Relaxed structures from a DFT study of interstitial O near the interface of SiO2 on 4H-SiC(11-20)

They can include metastable forms and reference structures, such as a clean host or a free molecule. Learned potentials proposed many of the starting structures, and made any amorphous part.

A periodic cell (C80H4O58Si106), relaxed in r2SCAN:
248
Lattice="10.6618 0 0 0 10.0772 0 0.455 0.5969 26.1351" pbc="T T T"
C 8.136 2.101 0.528
C 2.825 2.065 0.612
C 4.576 7.089 0.649
C 6.527 9.5 0.585
Si 2.828 0.182 0.72
Si 8.251 0.189 0.669
Si 4.592 5.19 0.719
Si 6.381 7.61 0.655
Si 1.051 7.745 0.651
Si 1.023 2.623 0.758
Si 6.358 2.713 0.774
C 0.924 4.511 0.766
C 6.349 4.583 0.823
Si 9.912 5.338 0.822
C 9.987 7.176 0.776
O 1.216 9.658 1.067
Si 9.032 2.717 2.148
Si 5.522 0.147 2.16
Si 3.717 2.686 2.202
C 3.684 4.577 2.235
Si 1.905 5.22 2.24
C 1.936 7.134 2.239
C 7.274 7.1 2.232
Si 3.712 7.72 2.226
Si 9.057 7.747 2.234
C 3.737 9.626 2.213
C 9.094 9.648 2.233
Si 0.179 0.19 2.338
C 0.149 2.044 2.266
C 5.485 2.039 2.263
C 9.032 4.592 2.298
Si 7.261 5.214 2.316
C 8.155 2.078 3.731
C 6.4 9.613 3.73
Si 2.846 0.176 3.776
Si 8.171 0.189 3.766
C 2.82 2.07 3.752
Si 1.044 2.705 3.797
Si 6.373 2.682 3.791
C 1.039 4.59 3.799
C 6.357 4.572 3.821
Si 4.586 5.207 3.782
Si 9.922 5.218 3.815
C 4.607 7.106 3.764
C 9.927 7.119 3.795
Si 1.047 7.726 3.786
Si 6.387 7.727 3.763
C 1.066 9.619 3.821
Si 0.16 0.177 5.344
Si 5.5 0.17 5.293
C 0.153 2.073 5.329
C 5.487 2.062 5.323
Si 3.71 2.691 5.305
Si 9.037 2.698 5.301
C 3.704 4.579 5.322
C 9.034 4.584 5.341
Si 1.931 5.214 5.332
Si 7.257 5.211 5.341
C 1.938 7.107 5.324
C 7.265 7.108 5.313
Si 3.715 7.727 5.307
Si 9.043 7.736 5.323
C 3.724 9.617 5.308
C 9.043 9.629 5.315
C 2.817 2.068 6.842
C 8.148 2.071 6.846
C 4.601 7.106 6.844
Si 6.377 7.731 6.848
C 6.376 9.619 6.842
Si 2.825 0.174 6.851
Si 8.151 0.177 6.852
Si 1.039 2.697 6.87
Si 6.37 2.691 6.864
C 1.042 4.584 6.871
C 6.37 4.58 6.874
Si 4.596 5.211 6.86
Si 9.927 5.215 6.87
C 9.931 7.111 6.862
Si 1.047 7.731 6.862
C 1.047 9.622 6.871
C 0.147 2.072 8.413
C 5.479 2.068 8.402
Si 3.701 2.691 8.386
Si 9.032 2.696 8.395
C 3.708 4.579 8.397
C 9.039 4.584 8.402
Si 1.933 5.213 8.408
Si 7.263 5.213 8.405
C 1.936 7.109 8.399
C 7.267 7.109 8.387
Si 3.713 7.729 8.381
Si 9.043 7.735 8.397
C 3.707 9.618 8.389
C 9.035 9.624 8.392
Si 0.15 10.254 8.407
Si 5.482 10.25 8.387
C 2.806 2.064 9.914
C 8.138 2.071 9.934
Si 6.362 2.693 9.949
C 6.376 4.581 9.944
Si 4.6 5.209 9.935
Si 9.933 5.215 9.934
C 4.607 7.103 9.908
C 9.938 7.11 9.931
Si 1.049 7.735 9.938
Si 6.382 7.733 9.922
C 1.031 9.627 9.946
C 6.364 9.623 9.928
Si 2.81 10.248 9.929
Si 8.141 10.252 9.93
Si 1.031 2.696 9.96
C 1.046 4.583 9.95
Si 3.684 2.686 11.447
Si 3.719 7.719 11.438
C 5.461 2.072 11.493
C 10.789 2.087 11.523
Si 9.019 2.697 11.475
C 3.711 4.568 11.471
C 9.05 4.585 11.468
Si 1.944 5.216 11.488
Si 7.272 5.213 11.476
C 1.944 7.11 11.469
C 7.294 7.11 11.451
Si 9.065 7.741 11.471
C 3.694 9.609 11.467
C 9.023 9.628 11.467
Si 5.459 10.257 11.467
Si 10.798 10.264 11.488
C 2.75 2.041 12.927
C 4.662 7.042 12.91
C 8.099 2.053 13.007
C 6.392 4.577 13.031
Si 4.61 5.165 13.016
Si 9.963 5.237 12.985
C 9.967 7.119 13.016
Si 1.086 7.749 13.023
Si 6.397 7.745 12.962
C 1.012 9.626 13.023
C 6.319 9.636 12.999
Si 2.778 10.239 13.003
Si 8.098 10.233 13.001
Si 1.032 2.732 13.077
Si 6.345 2.695 13.052
C 1.094 4.628 13.062
Si 3.866 7.687 14.408
Si 3.579 2.601 14.453
Si 8.986 2.737 14.458
C 9.047 4.616 14.494
Si 7.297 5.305 14.512
C 2.084 7.213 14.546
C 7.274 7.165 14.508
Si 9.033 7.707 14.543
C 3.732 9.528 14.494
C 9 9.562 14.482
Si 10.709 10.225 14.525
C 5.368 2.047 14.58
C 10.731 2.043 14.602
C 3.735 4.505 14.6
Si 2.003 5.332 14.614
Si 5.46 10.229 14.592
H 8.508 9.941 15.386
H 2.879 2.088 15.645
O 4.767 7.266 15.743
O 0.972 5.058 15.842
O 3.072 9.482 15.823
O 6.211 9.471 15.846
O 5.474 2.701 15.896
O 6.442 5.013 15.875
Si 10.025 5.314 15.935
O 9.71 6.926 15.869
O 0.572 9.478 15.879
O 8.457 2.341 15.978
O 0.346 2.429 16.014
Si 4.992 4.295 16.005
Si 6.304 7.823 15.973
Si 1.791 8.415 15.974
Si 9.689 2.799 16.963
O 9.612 4.421 17.238
O 4.342 4.633 17.432
O 6.951 7.482 17.421
O 1.644 7.619 17.36
O 9.675 2.048 18.36
Si 7.131 8.109 18.913
Si 4.521 4.286 18.993
Si 1.699 7.792 18.962
O 8.575 8.848 19.027
O 5.828 9.055 19.117
O 3.273 8.041 19.242
O 3.934 2.831 19.282
O 6.091 4.278 19.35
O 0.592 8.9 19.389
O 3.705 10.441 19.616
O 1.37 6.455 19.822
Si 9.301 2.087 19.93
O 3.739 5.342 19.909
Si 4.39 9.026 19.852
O 7.1 7.03 20.103
Si 9.802 9.178 20.057
Si 3.268 1.744 20.242
O 1.675 1.98 20.247
O 7.745 2.417 20.155
O 9.667 0.64 20.502
Si 6.851 3.66 20.639
O 10.14 3.198 20.746
Si 2.444 5.718 20.796
Si 0.974 2.987 21.299
O 7.699 4.845 21.315
O 1.739 4.402 21.392
O 9.691 8.36 21.44
O 4.611 8.646 21.406
Si 7.065 6.308 21.546
O 5.787 3.219 21.749
O 3.689 1.784 21.801
O 2.954 6.656 22.024
O 5.542 6.281 22.107
Si 4.373 7.372 22.376
Si 4.978 2.187 22.663
O 7.925 7.012 22.698
O 1.025 2.32 22.779
Si 8.899 8.278 22.847
O 5.884 0.902 22.978
O 2.018 9.558 23.24
O 8.018 9.589 23.166
C 0.988 9.77 23.704
Si 7.183 0.666 23.906
O 8.069 2.023 23.945
O 4.468 7.911 23.901
O 4.533 2.861 24.053
O 10.064 3.751 24.087
O 9.897 7.968 24.067
Si 0.877 3.111 24.172
O 2.236 4.009 24.362
O 7.605 4.548 24.438
Si 8.656 3.294 24.765
Si 3.651 3.646 25.134
Si 10.494 8.92 25.258
Si 3.982 8.328 25.373
O 6.499 10.434 25.373
O 4.337 5.067 25.544
Si 7.782 5.776 25.513
O 7.44 7.386 25.46
O 9.495 10.205 25.539
O 0.829 2.36 25.62
O 3.723 9.963 25.567
H 6.041 2.86 25.749
O 9.379 5.594 25.722
O 2.515 7.676 25.652
H 1.874 5.512 26.016

A periodic cell (C80H4O58Si106, charge +2), relaxed in r2SCAN:
248
Lattice="10.6618 0 0 0 10.0772 0 0.455 0.5969 26.1351" pbc="T T T"
C 8.154 2.117 0.512
C 2.841 2.065 0.608
C 4.566 7.094 0.631
C 6.525 9.516 0.581
Si 2.882 0.198 0.699
Si 8.231 0.223 0.685
Si 1.046 2.615 0.744
Si 4.603 5.184 0.71
C 10.091 7.259 0.725
Si 6.379 7.63 0.665
Si 6.37 2.728 0.764
C 0.97 4.524 0.758
C 6.373 4.606 0.808
Si 9.966 5.331 0.799
Si 1.168 7.753 0.915
O 1.209 9.545 1.004
Si 9.056 2.728 2.142
Si 5.533 0.163 2.168
C 0.175 2.04 2.248
Si 3.736 2.684 2.21
C 3.715 4.572 2.233
C 7.301 7.114 2.219
C 3.742 9.624 2.202
C 9.098 9.665 2.219
Si 0.179 0.192 2.345
C 5.504 2.049 2.251
C 9.07 4.625 2.27
Si 1.941 5.175 2.28
Si 7.282 5.226 2.314
C 1.997 7.082 2.343
Si 3.763 7.721 2.254
Si 9.062 7.785 2.26
C 2.839 2.07 3.747
C 8.177 2.097 3.715
C 6.413 9.623 3.722
Si 2.862 0.183 3.785
Si 8.18 0.209 3.778
Si 1.063 2.695 3.81
Si 6.391 2.692 3.793
C 1.056 4.579 3.807
C 6.386 4.581 3.811
Si 4.614 5.206 3.794
Si 9.945 5.218 3.823
C 4.643 7.108 3.768
C 9.951 7.123 3.775
Si 6.415 7.738 3.78
C 1.082 9.616 3.804
Si 1.069 7.726 3.855
Si 5.513 0.179 5.304
C 0.168 2.073 5.324
C 5.505 2.069 5.315
Si 3.728 2.695 5.316
Si 9.055 2.706 5.309
C 3.725 4.583 5.318
C 9.054 4.591 5.333
C 1.959 7.105 5.35
C 7.286 7.113 5.311
Si 3.738 7.731 5.326
Si 9.055 7.743 5.334
C 3.738 9.62 5.301
C 9.056 9.635 5.304
Si 0.172 0.184 5.354
Si 1.951 5.209 5.355
Si 7.276 5.216 5.351
C 2.831 2.072 6.838
C 8.162 2.076 6.838
C 4.618 7.109 6.845
C 6.389 9.624 6.837
Si 2.838 0.179 6.861
Si 8.162 0.184 6.861
Si 1.054 2.698 6.882
Si 6.385 2.697 6.872
C 1.056 4.585 6.873
C 6.387 4.585 6.87
Si 4.613 5.215 6.873
Si 9.943 5.219 6.88
C 9.947 7.116 6.855
Si 1.061 7.736 6.889
Si 6.392 7.737 6.861
C 1.06 9.624 6.866
C 0.158 2.075 8.409
C 5.491 2.073 8.397
Si 3.714 2.695 8.395
Si 9.045 2.7 8.403
C 3.72 4.583 8.396
C 9.051 4.588 8.398
Si 1.946 5.216 8.423
Si 7.276 5.218 8.415
C 1.948 7.112 8.406
C 7.28 7.113 8.386
Si 3.724 7.734 8.393
Si 9.053 7.739 8.405
C 3.718 9.622 8.385
C 9.046 9.628 8.387
Si 0.16 10.259 8.415
Si 5.492 10.256 8.395
C 2.815 2.067 9.91
C 8.147 2.075 9.93
C 6.385 4.585 9.943
Si 4.61 5.213 9.944
Si 9.942 5.219 9.942
C 4.616 7.106 9.907
C 9.947 7.114 9.929
Si 1.056 7.739 9.949
Si 6.39 7.737 9.93
C 1.04 9.63 9.943
C 6.373 9.626 9.926
Si 2.818 10.252 9.935
Si 8.149 10.257 9.936
Si 1.041 2.699 9.968
Si 6.372 2.697 9.955
C 1.054 4.586 9.951
Si 3.724 7.723 11.442
C 5.468 2.076 11.491
C 10.796 2.09 11.52
Si 3.692 2.689 11.452
Si 9.026 2.701 11.48
C 3.717 4.571 11.47
C 9.055 4.588 11.467
Si 1.95 5.219 11.496
Si 7.278 5.217 11.484
C 1.949 7.113 11.47
C 7.3 7.113 11.45
Si 9.07 7.745 11.477
C 3.7 9.612 11.466
C 9.029 9.631 11.465
Si 5.464 10.262 11.471
Si 10.803 10.268 11.493
C 2.754 2.044 12.924
C 4.665 7.045 12.906
C 8.104 2.057 13.006
C 6.395 4.58 13.033
Si 4.614 5.168 13.02
Si 9.965 5.24 12.991
C 9.967 7.122 13.018
Si 6.399 7.748 12.964
Si 1.085 7.753 13.025
C 1.015 9.629 13.023
C 6.322 9.639 12.999
Si 2.78 10.243 13.005
Si 8.101 10.237 13.003
Si 1.038 2.735 13.08
Si 6.35 2.698 13.057
C 1.096 4.631 13.062
Si 3.862 7.689 14.401
Si 3.581 2.602 14.454
Si 8.989 2.74 14.461
C 9.048 4.619 14.499
Si 7.295 5.306 14.52
C 2.083 7.215 14.539
C 7.273 7.166 14.509
Si 9.032 7.711 14.547
C 3.733 9.531 14.493
C 9.001 9.566 14.482
Si 10.709 10.229 14.528
C 10.736 2.047 14.603
C 5.37 2.05 14.583
C 3.734 4.507 14.598
Si 2.003 5.335 14.616
Si 5.46 10.233 14.595
H 8.507 9.947 15.385
H 2.876 2.086 15.643
O 4.754 7.261 15.735
O 0.972 5.063 15.844
O 3.072 9.483 15.82
O 6.206 9.468 15.847
O 5.472 2.705 15.899
O 6.433 5.019 15.881
Si 10.027 5.319 15.939
O 9.707 6.93 15.875
O 0.571 9.481 15.881
O 8.462 2.343 15.981
O 0.352 2.433 16.015
Si 4.984 4.297 16.004
Si 6.287 7.82 15.96
Si 1.79 8.418 15.962
Si 9.696 2.805 16.959
O 9.616 4.424 17.244
O 1.639 7.608 17.344
O 4.31 4.621 17.432
O 6.897 7.469 17.423
O 9.687 2.054 18.363
Si 1.661 7.75 18.939
Si 7.06 8.119 18.893
Si 4.48 4.248 18.981
O 8.512 8.846 19.005
O 5.761 9.071 19.117
O 3.996 2.745 19.257
O 3.238 7.956 19.272
O 6.045 4.318 19.363
O 0.558 8.87 19.369
O 3.552 10.374 19.629
O 1.297 6.416 19.797
Si 4.321 8.999 19.841
Si 9.268 2.074 19.913
O 3.635 5.223 19.938
Si 9.76 9.17 19.993
O 7.71 2.417 20.122
O 7.015 7.053 20.104
Si 3.236 1.727 20.216
O 1.658 2.05 20.233
O 9.629 0.618 20.485
Si 6.823 3.66 20.612
O 10.076 3.16 20.799
Si 2.352 5.687 20.791
Si 0.921 2.986 21.316
O 7.651 4.851 21.316
O 9.636 8.339 21.39
O 4.555 8.642 21.412
O 1.62 4.427 21.483
Si 6.965 6.292 21.513
O 5.777 3.203 21.74
O 3.661 1.756 21.786
O 2.864 6.662 22.004
O 5.451 6.25 22.108
Si 4.292 7.353 22.344
Si 4.952 2.178 22.63
O 7.791 7.035 22.685
Si 8.785 8.273 22.735
O 0.998 2.269 22.794
O 5.857 0.891 22.972
O 8.025 9.617 23.168
O 1.698 9.696 23.379
Si 7.157 0.69 23.886
O 8.072 2.028 23.939
O 4.329 7.902 23.888
O 4.529 2.845 24.038
O 9.826 7.937 23.964
O 10.085 3.769 24.115
Si 0.89 3.104 24.162
C 1.061 9.412 24.255
O 2.24 4.007 24.366
O 7.643 4.576 24.435
Si 8.664 3.301 24.744
Si 3.666 3.642 25.114
Si 10.123 8.722 25.311
Si 3.996 8.388 25.368
O 6.509 10.442 25.366
O 4.341 5.069 25.538
Si 7.806 5.801 25.507
O 7.508 7.438 25.478
O 3.793 10.034 25.518
O 9.469 10.166 25.535
O 0.851 2.334 25.61
H 6.061 2.887 25.727
O 9.419 5.697 25.696
O 2.416 7.949 25.682
H 1.94 5.514 26.014

A periodic cell (C80H4O58Si106, charge +1, net moment 1 μB), relaxed in r2SCAN:
248
Lattice="10.6618 0 0 0 10.0772 0 0.455 0.5969 26.1351" pbc="T T T"
C 8.14 2.111 0.519
C 2.831 2.062 0.612
C 4.558 7.092 0.643
C 6.513 9.511 0.587
Si 2.867 0.187 0.702
Si 8.227 0.207 0.679
Si 1.036 2.622 0.748
Si 4.596 5.187 0.714
C 10.074 7.269 0.714
Si 6.367 7.622 0.653
Si 6.361 2.723 0.768
C 0.956 4.528 0.759
C 6.36 4.596 0.815
Si 9.953 5.362 0.789
Si 1.146 7.739 0.877
O 1.209 9.553 1.012
Si 9.047 2.73 2.134
Si 5.522 0.156 2.163
Si 3.728 2.682 2.208
C 3.703 4.57 2.237
C 7.294 7.111 2.213
Si 3.748 7.718 2.249
Si 9.065 7.778 2.228
C 3.732 9.624 2.212
C 9.092 9.663 2.225
Si 0.175 0.186 2.333
C 0.166 2.039 2.252
C 5.493 2.044 2.256
C 9.063 4.624 2.27
Si 1.929 5.185 2.272
Si 7.277 5.224 2.308
C 1.984 7.091 2.337
C 8.17 2.095 3.717
C 6.407 9.62 3.723
Si 2.853 0.18 3.782
Si 8.176 0.204 3.769
C 2.83 2.069 3.751
Si 1.054 2.696 3.804
Si 6.384 2.69 3.789
C 1.047 4.579 3.807
C 6.378 4.579 3.812
Si 4.606 5.206 3.788
Si 9.935 5.22 3.814
C 4.635 7.107 3.77
C 9.94 7.124 3.775
Si 1.059 7.725 3.841
Si 6.41 7.735 3.767
C 1.073 9.617 3.807
Si 0.165 0.182 5.347
Si 5.507 0.176 5.297
C 0.161 2.072 5.325
C 5.498 2.067 5.316
Si 3.72 2.693 5.311
Si 9.047 2.704 5.302
C 3.717 4.582 5.32
C 9.046 4.59 5.333
Si 1.943 5.209 5.347
Si 7.269 5.215 5.344
C 1.952 7.105 5.348
C 7.279 7.112 5.309
Si 3.731 7.729 5.319
Si 9.05 7.741 5.323
C 3.731 9.618 5.304
C 9.049 9.634 5.307
C 2.825 2.07 6.839
C 8.156 2.075 6.839
C 4.612 7.108 6.846
C 6.383 9.623 6.837
Si 2.832 0.177 6.855
Si 8.157 0.182 6.855
Si 1.047 2.697 6.876
Si 6.378 2.695 6.866
C 1.049 4.584 6.873
C 6.38 4.584 6.87
Si 4.606 5.213 6.867
Si 9.936 5.218 6.873
C 9.94 7.115 6.855
Si 1.055 7.734 6.881
Si 6.386 7.735 6.853
C 1.053 9.624 6.866
C 0.152 2.074 8.41
C 5.485 2.071 8.397
Si 3.707 2.694 8.389
Si 9.038 2.699 8.397
C 3.714 4.582 8.396
C 9.045 4.587 8.398
Si 1.939 5.215 8.417
Si 7.27 5.216 8.409
C 1.942 7.111 8.405
C 7.274 7.111 8.385
Si 3.719 7.732 8.388
Si 9.048 7.738 8.399
C 3.712 9.62 8.386
C 9.04 9.627 8.388
Si 0.154 10.258 8.41
Si 5.487 10.254 8.389
C 2.809 2.066 9.911
C 8.142 2.074 9.93
C 6.38 4.584 9.942
Si 4.604 5.212 9.94
Si 9.936 5.217 9.938
C 4.611 7.105 9.907
C 9.942 7.112 9.929
Si 1.051 7.738 9.945
Si 6.386 7.736 9.925
C 1.034 9.63 9.943
C 6.367 9.625 9.925
Si 2.812 10.251 9.931
Si 8.144 10.256 9.931
Si 1.035 2.698 9.964
Si 6.366 2.696 9.951
C 1.049 4.585 9.95
Si 3.686 2.688 11.448
C 7.295 7.112 11.449
Si 3.719 7.721 11.439
C 5.463 2.075 11.489
C 10.791 2.089 11.52
Si 9.021 2.7 11.476
C 3.712 4.57 11.469
C 9.05 4.588 11.466
Si 1.945 5.218 11.492
Si 7.273 5.216 11.479
C 1.944 7.112 11.469
Si 9.066 7.743 11.473
C 3.695 9.611 11.465
C 9.024 9.63 11.464
Si 5.46 10.26 11.467
Si 10.799 10.267 11.489
C 2.75 2.043 12.923
C 4.661 7.044 12.907
C 8.1 2.056 13.005
C 6.391 4.579 13.031
Si 4.61 5.167 13.018
Si 9.961 5.239 12.989
C 9.964 7.121 13.016
Si 6.395 7.747 12.962
Si 1.082 7.752 13.024
C 1.01 9.628 13.021
C 6.318 9.638 12.997
Si 2.776 10.242 13.002
Si 8.097 10.236 13.001
Si 1.033 2.734 13.078
Si 6.346 2.697 13.053
C 1.092 4.63 13.061
Si 3.859 7.689 14.402
Si 3.578 2.602 14.452
Si 8.985 2.739 14.46
C 9.044 4.618 14.496
Si 7.292 5.306 14.517
C 2.08 7.215 14.541
C 7.269 7.166 14.507
Si 9.029 7.709 14.545
C 3.729 9.531 14.491
C 8.998 9.565 14.481
Si 10.706 10.228 14.525
C 5.366 2.05 14.579
C 10.731 2.045 14.601
C 3.731 4.507 14.598
Si 2 5.334 14.615
Si 5.456 10.232 14.591
H 8.505 9.945 15.384
H 2.875 2.087 15.641
O 4.755 7.264 15.735
O 0.968 5.061 15.842
O 3.068 9.484 15.819
O 6.204 9.471 15.842
O 5.471 2.703 15.895
O 6.431 5.017 15.878
Si 10.022 5.316 15.937
O 9.705 6.927 15.871
O 0.568 9.48 15.878
O 8.458 2.341 15.979
O 0.347 2.431 16.013
Si 4.983 4.295 16.006
Si 6.288 7.823 15.963
Si 1.788 8.418 15.969
Si 9.691 2.8 16.963
O 9.611 4.42 17.241
O 4.313 4.62 17.431
O 6.91 7.477 17.419
O 1.637 7.614 17.351
O 9.683 2.047 18.362
Si 7.068 8.109 18.904
Si 4.481 4.249 18.985
Si 1.662 7.759 18.952
O 8.519 8.834 19.025
O 5.768 9.061 19.118
O 3.961 2.761 19.256
O 3.238 7.977 19.271
O 6.048 4.29 19.354
O 0.552 8.867 19.378
O 3.59 10.387 19.636
O 1.31 6.416 19.798
Si 9.273 2.068 19.92
O 3.655 5.251 19.926
Si 4.333 8.999 19.857
Si 9.76 9.157 20.031
O 7.715 2.411 20.121
O 7.01 7.023 20.088
Si 3.234 1.727 20.23
O 1.652 2.023 20.236
O 9.63 0.615 20.49
Si 6.826 3.65 20.617
O 10.086 3.164 20.783
Si 2.369 5.691 20.793
Si 0.928 2.979 21.315
O 7.654 4.845 21.309
O 9.64 8.329 21.418
O 4.57 8.631 21.419
O 1.646 4.414 21.453
Si 6.97 6.288 21.517
O 5.779 3.193 21.74
O 3.662 1.773 21.792
O 2.876 6.656 22.008
O 5.452 6.236 22.095
Si 4.302 7.347 22.363
Si 4.955 2.174 22.644
O 7.79 7.035 22.675
O 1 2.281 22.79
Si 8.806 8.26 22.788
O 5.856 0.888 22.981
O 8.014 9.609 23.158
O 1.949 9.597 23.487
Si 7.163 0.678 23.893
O 8.059 2.032 23.933
O 4.381 7.872 23.905
O 4.531 2.855 24.043
O 9.779 7.894 24.03
C 0.901 9.659 23.977
O 10.075 3.759 24.113
Si 0.879 3.092 24.168
O 2.232 3.996 24.369
O 7.626 4.566 24.436
Si 8.654 3.295 24.75
Si 3.657 3.64 25.121
Si 10.312 8.846 25.212
Si 3.979 8.376 25.367
O 6.507 10.448 25.373
O 4.33 5.065 25.545
Si 7.788 5.796 25.505
O 7.437 7.408 25.46
O 3.81 10.02 25.544
O 9.449 10.182 25.546
O 0.837 2.34 25.623
H 6.047 2.878 25.737
O 9.394 5.671 25.709
O 2.442 7.887 25.7
H 1.931 5.517 26.018

A periodic cell (C80H4O58Si106, charge +1, net moment 1 μB), relaxed in r2SCAN:
248
Lattice="10.6618 0 0 0 10.0772 0 0.455 0.5969 26.1351" pbc="T T T"
C 8.15 2.105 0.518
Si 3.528 0.385 0.562
C 2.897 2.145 0.584
C 4.557 7.105 0.64
C 6.541 9.494 0.578
Si 8.231 0.205 0.699
Si 4.599 5.208 0.716
C 10.057 7.204 0.735
Si 6.373 7.621 0.671
Si 1.077 2.574 0.752
Si 6.365 2.721 0.779
C 0.962 4.499 0.767
C 6.362 4.599 0.818
Si 9.955 5.307 0.804
Si 1.123 7.793 0.941
O 0.971 9.448 1.035
Si 5.517 0.168 2.138
Si 9.064 2.711 2.145
C 0.177 2.009 2.245
Si 3.745 2.718 2.217
C 3.712 4.594 2.241
C 7.284 7.102 2.229
C 3.73 9.608 2.223
C 9.062 9.654 2.247
Si 0.173 0.139 2.308
C 5.508 2.06 2.275
C 9.06 4.607 2.28
Si 1.927 5.179 2.278
Si 7.275 5.218 2.321
C 1.978 7.076 2.347
Si 3.738 7.734 2.257
Si 9.044 7.773 2.259
C 2.834 2.071 3.742
C 8.176 2.091 3.725
C 6.401 9.627 3.73
Si 2.842 0.176 3.759
Si 8.162 0.199 3.781
Si 1.054 2.68 3.798
Si 6.392 2.694 3.803
C 1.047 4.569 3.81
C 6.378 4.583 3.823
Si 4.607 5.218 3.797
Si 9.938 5.212 3.822
C 4.63 7.113 3.774
C 9.938 7.117 3.783
Si 6.399 7.746 3.78
C 1.063 9.614 3.816
Si 1.06 7.727 3.853
Si 0.164 0.178 5.347
Si 5.498 0.176 5.295
C 0.162 2.069 5.327
C 5.497 2.068 5.323
Si 3.719 2.691 5.308
Si 9.05 2.7 5.307
C 3.716 4.581 5.321
C 9.045 4.587 5.34
Si 1.941 5.205 5.349
C 7.275 7.114 5.317
Si 3.725 7.737 5.321
Si 9.046 7.742 5.332
C 3.721 9.624 5.301
C 9.047 9.632 5.315
Si 7.269 5.218 5.352
C 1.949 7.1 5.356
C 2.823 2.071 6.84
C 8.154 2.074 6.843
C 4.608 7.109 6.848
C 6.377 9.624 6.841
Si 2.828 0.176 6.852
Si 8.153 0.18 6.858
Si 1.046 2.695 6.876
Si 6.376 2.694 6.87
C 1.048 4.582 6.877
C 6.378 4.584 6.875
Si 4.604 5.214 6.868
Si 9.935 5.216 6.877
C 9.937 7.113 6.86
Si 1.052 7.734 6.886
Si 6.382 7.738 6.858
C 1.05 9.623 6.872
C 0.15 2.073 8.412
C 5.482 2.071 8.402
Si 3.705 2.693 8.389
Si 9.036 2.698 8.399
C 3.712 4.582 8.398
C 9.043 4.586 8.402
Si 1.937 5.214 8.418
Si 7.267 5.216 8.412
C 1.94 7.11 8.409
C 7.271 7.111 8.389
Si 3.716 7.733 8.389
Si 9.045 7.738 8.402
C 3.708 9.621 8.387
C 9.037 9.626 8.393
Si 0.152 10.256 8.411
Si 5.483 10.254 8.391
C 2.807 2.066 9.912
C 8.139 2.073 9.934
C 6.378 4.583 9.945
Si 4.602 5.211 9.94
Si 9.934 5.216 9.939
C 4.608 7.105 9.909
C 9.939 7.112 9.932
Si 1.048 7.737 9.946
Si 6.383 7.736 9.927
C 1.031 9.629 9.946
C 6.364 9.625 9.928
Si 2.81 10.25 9.93
Si 8.141 10.255 9.933
Si 1.033 2.697 9.964
Si 6.363 2.695 9.952
C 1.046 4.584 9.953
Si 3.684 2.687 11.448
Si 3.717 7.721 11.439
C 5.46 2.074 11.492
C 10.788 2.088 11.522
Si 9.018 2.699 11.477
C 3.71 4.569 11.471
C 9.048 4.587 11.469
Si 1.943 5.217 11.492
Si 7.271 5.215 11.481
C 1.942 7.111 11.471
C 7.293 7.112 11.452
Si 9.063 7.743 11.474
C 3.692 9.61 11.466
C 9.021 9.629 11.467
Si 5.457 10.259 11.468
Si 10.796 10.266 11.49
C 2.747 2.042 12.924
C 4.659 7.043 12.907
C 8.097 2.055 13.008
C 6.388 4.578 13.034
Si 4.607 5.166 13.017
Si 9.958 5.238 12.989
C 9.961 7.12 13.019
Si 6.393 7.746 12.962
Si 1.079 7.751 13.022
C 1.008 9.627 13.024
C 6.316 9.637 13
Si 2.774 10.241 13.001
Si 8.094 10.235 13.002
Si 1.03 2.733 13.077
Si 6.343 2.696 13.054
C 1.089 4.629 13.063
Si 3.856 7.688 14.399
Si 3.575 2.6 14.451
Si 8.983 2.738 14.46
C 9.041 4.617 14.499
Si 7.289 5.305 14.517
C 2.077 7.214 14.539
C 7.267 7.165 14.509
Si 9.026 7.709 14.546
C 3.728 9.53 14.49
C 8.995 9.564 14.483
Si 10.703 10.227 14.526
C 5.364 2.048 14.581
C 10.729 2.045 14.602
C 3.728 4.505 14.597
Si 1.997 5.333 14.613
Si 5.454 10.231 14.591
H 8.502 9.944 15.386
H 2.873 2.087 15.643
O 4.749 7.261 15.735
O 0.967 5.063 15.844
O 3.066 9.484 15.818
O 6.2 9.468 15.847
O 5.47 2.703 15.897
O 6.428 5.017 15.88
Si 10.02 5.317 15.937
O 9.7 6.928 15.875
O 0.565 9.479 15.881
O 8.458 2.341 15.983
O 0.348 2.431 16.014
Si 4.98 4.294 16
Si 6.282 7.82 15.96
Si 1.786 8.418 15.96
Si 9.693 2.802 16.96
O 9.612 4.422 17.244
O 1.642 7.609 17.342
O 4.306 4.618 17.426
O 6.897 7.47 17.421
O 9.688 2.05 18.362
Si 1.667 7.759 18.938
Si 7.065 8.108 18.898
Si 4.483 4.255 18.978
O 8.52 8.829 19.008
O 5.772 9.065 19.126
O 3.954 2.774 19.271
O 6.054 4.295 19.337
O 3.239 7.986 19.267
O 0.559 8.873 19.364
O 3.603 10.394 19.647
O 1.31 6.418 19.785
Si 9.274 2.069 19.916
O 3.667 5.266 19.92
Si 4.336 9.001 19.859
Si 9.764 9.16 20.003
O 7.717 2.413 20.119
O 7.011 7.035 20.097
Si 3.239 1.731 20.241
O 1.651 2.004 20.249
O 9.626 0.611 20.483
Si 6.827 3.657 20.603
O 10.087 3.156 20.792
Si 2.369 5.688 20.776
Si 0.93 2.972 21.318
O 7.654 4.849 21.304
O 1.651 4.407 21.433
O 9.652 8.327 21.393
O 4.562 8.627 21.423
Si 6.968 6.288 21.518
O 5.769 3.21 21.718
O 3.663 1.775 21.807
O 2.864 6.654 21.995
O 5.455 6.241 22.11
Si 4.29 7.338 22.363
Si 4.958 2.204 22.647
O 7.8 7.037 22.675
Si 8.798 8.274 22.745
O 1.009 2.285 22.798
O 5.866 0.921 22.982
O 8.026 9.627 23.12
O 1.701 9.747 23.475
Si 7.178 0.691 23.881
O 8.091 2.029 23.932
O 4.305 7.864 23.901
O 4.542 2.909 24.034
O 9.82 7.944 23.978
O 10.089 3.764 24.112
Si 0.902 3.118 24.172
O 2.243 4.043 24.345
C 1.065 9.414 24.336
O 7.632 4.562 24.436
Si 8.671 3.298 24.759
Si 3.674 3.722 25.11
Si 10.125 8.71 25.342
O 6.546 10.405 25.349
Si 3.969 8.383 25.38
O 3.814 10.024 25.443
O 4.346 5.155 25.504
Si 7.796 5.782 25.518
O 7.496 7.416 25.48
O 9.461 10.156 25.538
O 0.879 2.333 25.6
H 6.055 2.879 25.743
O 9.404 5.645 25.703
O 2.395 7.965 25.709
H 1.926 5.509 26.028
